Calculated properties

Formula	Case	Method	Remark	TS energy shift, covered minus clean surface, gas-referenced [eV]
elementary step SiH3N(CH3)2* → H* + SiH2N(CH3)2* on an Si-terminated MnP-type RhSi(011) slab (lattice setting b < a < c) carrying 12.6 preadsorbed Si per nm²	1.58 nm² cell	RPBE//rev-vdW-DF2	the search may have missed a lower arrangement of the layer; it binds differently on the clean surface	1.35
CH3OH* → CH2OH* + H* on Cp-precovered Ir(211) (1.6 Cp/nm²)	1.82 nm² cell	rev-vdW-DF2	this method missed its lab check on clean surfaces' barriers; the clean surface's cell may differ in width	0.15
the reaction MoHCp(CO)3* → MoH(cyclo[CCHCHCHCH])(CO)3* + H* on Mo(110) precovered with 11.4 O per nm²	1.75 nm² cell	RPBE//rev-vdW-DF2	the layer has a lower arrangement that the search missed; the barrier may be far too high, as the path may not begin at the reactant's lowest pose; it binds differently on the clean surface	3.04
reaction Rh(CH3C(O)CHC(CH2)O)(acac)2* → Rh(acac)2* + CH3C(O)CHC(CH2)O* on Rh(111) precovered with 23.5 B per nm²	1.57 nm² cell, acac: acetylacetonate	RPBE//rev-vdW-DF2	the layer has a lower arrangement that the search missed; the surface itself rearranges; counts from the reactant's rearranged layer; the search may have missed a lower arrangement of the layer; it binds differently on the clean surface; the clean surface's cell may differ in width	-2.99
Si3H8_ads + F_ads → SiH3SiH2SiH2_ads + HF_ads on the Si-terminated tetragonal WSi2(112) surface pre-covered by 14.5 fluorine atoms per square nanometre	1.24 nm² cell	r2SCAN+rVV10//rev-vdW-DF2	the same calculation in rev-vdW-DF2 missed its lab check on clean surfaces' barriers; the layer has a lower arrangement that the search missed; the surface itself rearranges; the layer rearranges into a lower form than its reference; may include a further rebuilding of the surface	1.37
the reaction Cu(hfac)(cod)* → Cu(cyclo[CCH2CH2CHCHCH2CH2CH])(hfac)* + H* on Al-terminated θ-CuAl2(001) precovered with 1.6 CH3CH(CH2)CH3 per nm²	1.83 nm² cell, cod: 1,5-cyclooctadiene, hfac: hexafluoroacetylacetonate	r2SCAN+rVV10//rev-vdW-DF2	the same calculation in rev-vdW-DF2 missed its lab check on clean surfaces' barriers; the layer has a lower arrangement that the search missed; the barrier may be too high, as the path starts above the reactants' lowest state; the barrier may be too low, as DFT didn't follow the whole path; the clean surface was searched harder than the layer; the clean surface's value is doubtful; it binds differently on the clean surface	-0.82
reaction SiCl4* → SiCl3* + Cl* on Si-terminated tetragonal MoSi2(112) precovered with 3.6 (Cp) per nm²	1.65 nm² cell	RPBE//rev-vdW-DF2	the barrier may be too high, as the path starts above the reactants' lowest state; the layer rearranges into a higher form than its reference, and a lower one may exist; the search may have missed a lower arrangement of the layer; the saddle is mainly another motion than the bond's breaking; the clean surface's cell may differ in width	3.19
reaction AlH3(N(CH3)3)* → AlH3* + N(CH3)3* on Al-terminated Al3Ti(110) precovered with 6.4 I per nm²	1.4 nm² cell	rev-vdW-DF2	this method missed its lab check on clean surfaces' barriers; the layer has a lower arrangement that the search missed; only an estimate, as no saddle converged; it binds differently on the clean surface	0.56
MoO2Br2(a) → MoO2Br(a) + Br(a) on Si-terminated Mo3Si(110) predosed to a coverage of 17.7 Mo atoms/nm²	1.35 nm² cell	RPBE//rev-vdW-DF2	the clean surface's value is doubtful	-4.64
SiH2Cl2(ads) → SiHCl2(ads) + H(ads) on Me-amd-precovered (1.9 nm⁻²) Ni/Si-terminated NiSi(111)	1.54 nm² cell, Me-amd: N,N'-dimethylacetamidinate	optB88-vdW//rev-vdW-DF2	the same calculation in rev-vdW-DF2 missed its lab check on clean surfaces' barriers; the barrier may be too high, as the path starts above the reactants' lowest state; the layer rearranges into a higher form than its reference, and a lower one may exist; the search may have missed a lower arrangement of the layer; the saddle is mainly another motion than the bond's breaking; the clean surface's cell may differ in width	0.04
the reaction HCOOH* → COOH* + H* on Ru(10-15) precovered with 8.9 CO per nm²	1.35 nm² cell	r2SCAN+rVV10//rev-vdW-DF2	the same calculation in rev-vdW-DF2 missed its lab check on clean surfaces' barriers; the barrier may be too high, as the path starts above the reactants' lowest state; the layer rearranges into a higher form than its reference, and a lower one may exist; the search may have missed a lower arrangement of the layer; the clean surface's value is doubtful	0.61
reaction Ni(iPr-amd)2* → Ni(CH3CH(CH3)NC(CH3)NC(CH3)CH3)(iPr-amd)* + H* on Al/Ni-terminated NiAl(110) precovered with 21.9 Ni per nm²	1.64 nm² cell, iPr-amd: N,N'-diisopropylacetamidinate	rev-vdW-DF2	this method missed its lab check on clean surfaces' barriers; the program warned about an electronic state; the clean surface was searched harder than the layer; it binds differently on the clean surface	-2.52
the reaction SiHCl3* → SiHCl2* + Cl* on Si-terminated TaSi2(10-12) precovered with 7.9 Br per nm²	1.53 nm² cell	RPBE//rev-vdW-DF2	the layer has a lower arrangement that the search missed; the surface itself rearranges; the layer rearranges into a higher form than its reference, and a lower one may exist; may include a further rebuilding of the surface; only an estimate, as no saddle converged; it binds differently on the clean surface	2.89
the reaction SiH3CH3* → CH3* + SiH3* on Ni-terminated δ-Ni2Si(100) (axes b < a < c) precovered with 7.6 CH3 per nm²	1.05 nm² cell	optB88-vdW//rev-vdW-DF2	the same calculation in rev-vdW-DF2 missed its lab check on clean surfaces' barriers; the layer rearranges into a higher form than its reference, and a lower one may exist; the search may have missed a lower arrangement of the layer; only an estimate, as no saddle converged; it binds differently on the clean surface; the clean surface's value is doubtful	2.85
dissociation of adsorbed CNH into adsorbed CN and adsorbed H on the Si-terminated (011) surface of IrSi (b < a < c setting) precovered with 15.3 Si per nm²	1.57 nm² cell	RPBE//rev-vdW-DF2	the barrier may be far too high, as the path may not begin at the reactant's lowest pose; the layer is metastable	-0.29
dissociation of Co(CO)3(NO)* into Co(CO)2(NO)* and CO* on the Si-terminated CoSi2(111) slab precovered by N(CH3)2 at 2.7 per nm²	1.12 nm² cell	rev-vdW-DF2	this method missed its lab check on clean surfaces' barriers; DFT didn't follow the whole path; the clean surface's value is doubtful; it binds differently on the clean surface	-0.28